DFT results

cadmium tin phosphide (110) with a cubic cadmium sulfide (110) overlayer
functional: hybrid DFT (HSE06)
remark: not checked against measurements
valence offset (film less substrate): -0.99 eV
conduction offset (film less substrate): -0.09 eV

C2/c LaNbO4(22-1) on R3m InSe(0001)
functional: r2SCAN+rVV10 with HSE06 band edges
valence offset (film less substrate): -2.16 eV
conduction offset (film less substrate): 1.98 eV

WSi2 on InAs(001)
functional: DFT (r2SCAN)
interface energy: 2.16 J/m²

gallium nitride (000-1) covered by NiBi2
functional: DFT (r2SCAN)
interface energy: 1.46 J/m²

beryllium telluride (110) with a gallium arsenide (110) overlayer
functional: r2SCAN+rVV10
valence offset (film less substrate): 0.18 eV

HgIn(01-12)/magnesium heptaboride (001)
functional: r2SCAN+rVV10
shortest distance across: 2.27 Å
interface dipole: -0.09 eV

tetragonal yttrium disilicide (001)/hexagonal cadmium sulfide (10-10)
functional: r2SCAN+rVV10 with HSE06 band edges
remark: this method failed a lab check: a barrier's change between two metals on one substrate
electron barrier: 0.71 eV
hole barrier: 1.48 eV

amorphous B2O3 on monolayer WSe2
functional: r2SCAN with hybrid band edges
remark: a learned potential made the glass; this method failed its lab check
electron barrier: 2.712 eV
hole barrier: 5.909 eV

I-42m V3S(110) on I-42d AgInTe2(001)
functional: r2SCAN+rVV10
remark: this method failed a lab check: work of separation
work of separation: 1.62 J/m²

niobium-tin(100)/manganese selenide (100)
functional: r2SCAN+rVV10 with HSE06 band edges
remark: this method failed a lab check: a barrier's change between two metals on one substrate
electron barrier: 0.93 eV
hole barrier: 1.27 eV

β-Ga2O3(001) covered by NbGa3
functional: DFT (r2SCAN)
interface energy: 1.50 J/m²

Fm-3m NaBr(100) on F-43m InP(100)
functional: r2SCAN+rVV10 with HSE06 band edges
valence offset (film less substrate): -2.77 eV
conduction offset (film less substrate): 1.18 eV